DFT results

InSiTe (R-3m), (0001) surface, ending in Te over In
functional: r²SCAN+rVV10
surface formation energy: 0.13 J/m^2

orthorhombic vanadium(IV) oxide (110) (Pca2₁), O-terminated, with V beneath
functional: r²SCAN+U
surface formation energy: 1.04 J/m^2

orthorhombic SrFe₃(PO₄)₃ (011) (Imma), Sr-terminated, with 2 O, a half-occupied layer of Fe, O and 2 P beneath
functional: r²SCAN+U
surface formation energy: 0.87 J/m^2

CuSCN (P63mc), (21-30) surface, ending in CuSCN over CuSCN
functional: r2SCAN
surface formation energy: 0.13 J/m^2

hexagonal Hf₃Al₃C₅ (hafnium aluminum carbide) (P6₃/mmc), (101̄0) slab, terminated by Al₂C (out of Hf₂Al₂C₃), with AlC₂ (out of Hf₂Al₂C₄), 2 Hf (out of Hf₂Al₂C₃), Al₂C₃ (out of Hf₂Al₂C₃), Hf₂AlC₂ (out of Hf₂Al₂C₄), Hf₂C₂ (out of Hf₂Al₂C₃) and Hf₂Al₂C₃ beneath
functional: r2SCAN
surface formation energy: 2.35 J/m^2

monoclinic C₉H₈MnO₆ (001) (P2₁), terminated by 2 H (out of C₂H₃), with 2 C (out of C₂H), CH, C, H (out of C₂H), C₂H (out of C₂H₃) and CHO beneath
functional: r²SCAN+rVV10
surface formation energy: 0.16 J/m^2

triclinic silver(II) hexafluoroantimonate (101) (P1̄), terminated by 2 F, with F beneath
functional: r²SCAN+rVV10
surface formation energy: 0.20 J/m^2

Al(IO3)3 (P63), (10-10) surface, ending in O over O, I and O
functional: r2SCAN
surface formation energy: 0.49 J/m^2